NaSn5 in P-421m by r2SCAN meta-GGA -> principal component of the electric field gradient at the sodium site -0.58 ×10²¹ V/m², electric field gradient asymmetry η at the sodium nucleus 0.86, magnitude of CQ(Na) 1.46 MHz, max. NQR freq. (Na) 0.815 MHz